DFT results

Cu2RuTi3 in P4/mmm, no. 123, neutral titanium vacancy (V_Ti) (next to 4 Cu and 4 Ru), 24-atom supercell
functional: r2SCAN+D3(BJ)
density of states within about 0.4 eV of the Fermi level: 0.750 states/eV per atom
spin polarisation near the Fermi level: 7.08 %
largest spin moment on one atom: 1.031 μB

TiHf3N4 in C2/m, no. 12, neutral nitrogen vacancy (V_N) (site 4 of 5), 48-atom supercell
functional: PBEsol
density of states within about 0.4 eV of the Fermi level: 0.353 states/eV per atom

Cu3Ag in P4/mmm, no. 123, neutral silver vacancy (V_Ag), 32-atom supercell
functional: r²SCAN
density of states within about 0.4 eV of the Fermi level: 0.286 states/eV per atom

Cu2SiSe3 in Imm2, no. 44, neutral antisite selenium on the copper sublattice (Se_Cu), 30-atom supercell
functional: r2SCAN+SOC
density of states within about 0.4 eV of the Fermi level: 0.286 states/eV per atom

AgAu5 in P4/mmm, no. 123, copper-on-silver substitution (Cu_Ag), site fraction 1/4
functional: LDA
density of states within about 0.4 eV of the Fermi level: 0.285 states/eV per atom

A15 IrNb3, gallium-on-iridium substitution (Ga_Ir), x_Ga = 25%
functional: MS-B86bl
density of states within about 0.4 eV of the Fermi level: 0.857 states/eV per atom

MnMoV2 in P4/mmm, no. 123, neutral molybdenum vacancy (Vac_Mo), 32-atom supercell
functional: HSEsol
density of states within about 0.4 eV of the Fermi level: 0.524 states/eV per atom

Nb3ZrC3 in R3m, no. 160, hafnium-on-zirconium substitution (Hf_Zr), site fraction 1/4
functional: PBEsol
density of states within about 0.4 eV of the Fermi level: 0.540 states/eV per atom

Mo2C in Pnnm
functional: vdW-DF2
remark: doubtful: the average over energy may be far from the value at the Fermi level itself, and can even change the other way
density of states within about 0.4 eV of the Fermi level: 0.610 states/eV per atom

NbTaTi2C2 in P3m1, no. 156, neutral niobium interstitial (Nb_i), 48-atom supercell
functional: r2SCAN+SOC
density of states within about 0.4 eV of the Fermi level: 0.599 states/eV per atom

IrV7 in Im-3m, no. 229
functional: LDA
density of states within about 0.4 eV of the Fermi level: 1.191 states/eV per atom

NbTaC in P3m1, no. 156, vanadium-on-niobium substitution, x_V = 16.7%
functional: r²SCAN
density of states within about 0.4 eV of the Fermi level: 0.324 states/eV per atom